Within r2SCAN, the (112̄1) surface plane of hexagonal AlPdY (No. 189) (2 Pd termination above 2 Y and, on the other side, Al termination above Pd) is found to have a mean surface energy γ of 1.30 J/m^2 and a tensile surface stress averaged over both faces and all in-plane directions of 1.0 N/m.